Compound	Symmetry	System	Method	Result
Pt₂Ge	#157	Cd_{Pt} (10-fold site), 1/18 substitution	r²SCAN+SOC	electronic DOS in a window of about ±0.4 eV centered on the Fermi energy 0.188 states/eV per atom
Zr3Ni4Bi2Sb2	I-42m	-	HSE06	formation energy per atom -0.68 eV per atom
Sc₃AlO	#221	-	vdW-DF2	electronic DOS in a window of about ±0.4 eV centered on the Fermi energy 0.679 states/eV per atom
GaGe₂Bi	#122	(110) facet, slab thickness = 4.2 Å	r2SCAN	average distance from each atom to its closest neighbor 2.684 Å; film thickness measured between the outermost atomic centers 3.051 Å; shortest interatomic distance 2.640 Å